DFT results

The (10-10) facet of hexagonal CoPt2 (#189) (film 12.6 angstroms in thickness) was studied in r²SCAN, where its D(E) averaged from about 0.2 eV below to about 0.2 eV above EF equals 0.764 states/eV per atom, its spin polarization near EF equals -60.56 % and its maximum local spin moment equals 2.317 μB.
Within GGA-PBEsol, a (001) film of LaIrGe (about 10 Å thick (on the ordered crystal's own axes)) is found to have a D(E) averaged from about 0.2 eV below to about 0.2 eV above EF of 0.601 states/eV per atom.
The (001) facet of monoclinic La2I5 (#11) (film 14.7 angstroms in thickness) was studied in r²SCAN, where its D(E) averaged from about 0.2 eV below to about 0.2 eV above EF equals 0.617 states/eV per atom.
The (100) surface of YRhBi2 (P4/nmm) (11.3 Å film) was studied in r²SCAN (remark: doubtful), where its D(E) averaged from about 0.2 eV below to about 0.2 eV above EF equals 0.497 states/eV per atom.
The (11-20) facet of rhombohedral La2Zr3Zn2 (#160) (film 12.7 angstroms in thickness) was studied in HSE12s, where its D(E) averaged from about 0.2 eV below to about 0.2 eV above EF equals 0.764 states/eV per atom.
tetragonal MoCo3Al2 (#123) was studied in rVV10, where its D(E) averaged from about 0.2 eV below to about 0.2 eV above EF equals 0.492 states/eV per atom.
Within GGA-PBEsol, the (010) facet of monoclinic Ca2Zn3Al (#8) (film 4.5 angstroms in thickness) is found to have a D(E) averaged from about 0.2 eV below to about 0.2 eV above EF of 0.713 states/eV per atom.
Within r²SCAN, tetragonal Zr4Al (#87) is found to have a D(E) averaged from about 0.2 eV below to about 0.2 eV above EF of 1.190 states/eV per atom.
Within HSE06, the (100) facet of monoclinic ScZr2Au6 (#12) (film 4.3 angstroms in thickness) is found to have a D(E) averaged from about 0.2 eV below to about 0.2 eV above EF of 0.542 states/eV per atom.
Within GAM, the (11-20) surface of LaIrAs2 (R-3m) (8.1 Å film) (remark: doubtful) is found to have a D(E) averaged from about 0.2 eV below to about 0.2 eV above EF of 0.521 states/eV per atom.
Within GGA-PBEsol, the (010) facet of orthorhombic ZrCuGa (#62) (film 4.1 angstroms in thickness) is found to have a D(E) averaged from about 0.2 eV below to about 0.2 eV above EF of 0.951 states/eV per atom.
Within r²SCAN, the (101) surface of Ba4SnP (P4/mmm) (9.1 Å film) is found to have a D(E) averaged from about 0.2 eV below to about 0.2 eV above EF of 0.491 states/eV per atom.
The (110) facet of tetragonal Sc3Ru2Al (#123) (film 6.9 angstroms in thickness) was studied in r2SCAN+SOC, where its D(E) averaged from about 0.2 eV below to about 0.2 eV above EF equals 0.783 states/eV per atom.
L21 GdCu2In was studied in HSE06, where its D(E) averaged from about 0.2 eV below to about 0.2 eV above EF equals 0.258 states/eV per atom, its spin polarization near EF equals -14.32 % and its maximum local spin moment equals 7.084 μB.
Within SG4, L12 Pt3In is found to have a D(E) averaged from about 0.2 eV below to about 0.2 eV above EF of 0.772 states/eV per atom and an average band velocity magnitude at EF of 3.853 10⁵ m/s.
Within HSE06, the (10-10) facet of rhombohedral Y2NO (#166) (film 9.8 angstroms in thickness) is found to have a D(E) averaged from about 0.2 eV below to about 0.2 eV above EF of 0.213 states/eV per atom.
Ti2W (I4/mmm) was studied in optB88-vdW, where its D(E) averaged from about 0.2 eV below to about 0.2 eV above EF equals 1.726 states/eV per atom and its average band velocity magnitude at EF equals 2.641 10⁵ m/s.
The (100) facet of orthorhombic NbRh5 (#65) (film 3.8 angstroms in thickness) was studied in v2-sregTM, where its D(E) averaged from about 0.2 eV below to about 0.2 eV above EF equals 1.811 states/eV per atom.
Within r²SCAN, the (100) facet of monoclinic CuAl11 (#12) (film 21.7 angstroms in thickness) is found to have a D(E) averaged from about 0.2 eV below to about 0.2 eV above EF of 0.361 states/eV per atom.
Within r²SCAN, the (11-20) facet of hexagonal Co2PdNi (#187) (film 5.1 angstroms in thickness) is found to have a D(E) averaged from about 0.2 eV below to about 0.2 eV above EF of 0.868 states/eV per atom, a spin polarization near EF of -66.71 % and a maximum local spin moment of 2.154 μB.
A (10-10)-oriented slab of MgPd3Cu2 (~7 Å thick ({211} of the parent cubic lattice), outermost Cu replaced by Au) was studied in GGA-PBEsol, where its D(E) averaged from about 0.2 eV below to about 0.2 eV above EF equals 0.333 states/eV per atom.
The (100) facet of tetragonal RhPdAs (#129) (film 9.6 angstroms in thickness) was studied in MS-B86bl, where its D(E) averaged from about 0.2 eV below to about 0.2 eV above EF equals 0.478 states/eV per atom.
monoclinic Si3CSn2 (#8) was studied in r2SCAN+SOC, where its D(E) averaged from about 0.2 eV below to about 0.2 eV above EF equals 0.048 states/eV per atom.
The (11-20) facet of rhombohedral Ni3Ag3Sn2 (#166) (film 4.3 angstroms in thickness) was studied in r2SCAN+rVV10, where its D(E) averaged from about 0.2 eV below to about 0.2 eV above EF equals 0.574 states/eV per atom.